CuMg2F8 in C2/m
functional: DFT-PBEsol
max. atomic spin moment m_s: 0.489 Bohr magnetons

SnInBaH in P3m1, lead atom occupying an indium lattice site (Pb_In), 1 of 9 replaced
functional: DFT-HSE06
calculated width of the largest electronic gap close to E_F: 0.214 eV
calculated HOMO-LUMO gap: 0.000 eV

Mg8ScPt6 in R-3, (11-20) surface, 7.7 Å film
functional: DFT-r2SCAN
calculated bandgap: 0.00 eV

WNb6C2N5 in P1, neutral niobium-site vacancy (V_Nb) (site 1 of 6), 28-atom supercell
functional: DFT-r2SCAN
average outward displacement of the defect's nearest neighbors: 0.099 angstrom
greatest distance moved by any host atom: 0.156 angstrom

RhLiSe2 in P-3m1
functional: DFT-PBEsol
onset energy of strong light absorption (abs. coeff. 10/μm): 0.830 eV
reflectance at 589 nm: 44.79 %
extinction coefficient κ (λ = 589 nm): 2.207
refractive index n (λ = 193 nm): 1.775

Ag3Pt (11-20) in R-3m, 7.0 Å thick film
functional: DFT-PBEsol
calculated bandgap: 0.00 eV

Ni2As (111) in Fm-3m, 6.2 Å thick film
functional: SOGGA
workfunction: 4.46 eV

Hf5N4 (100) in I4/m, 7.1 Å thick film
functional: DFT-PBEsol
N(E) within ~0.2 eV of E_F: 0.491 states/eV per atom